According to HSE06 on r²SCAN geometries, a Ga atom (bonded to 4 O; 2.89 Å from the defect) at interstitial H (charge -1; as H on metal; nearest metals Ga at 1.7 Å, Ga at 2.0 Å, Zn at 2.9 Å, Ga at 2.9 Å and Ga at 3.4 Å) in underdense amorphous InGaZnO4 of density 5.53 g/cm³ (remark: such values missed their lab check; a learned potential made the glass; usually not the lowest form at this charge; includes a lasting rearrangement of the glass) has a ⁷¹Ga quadrupolar coupling constant C_Q of -9.6 MHz.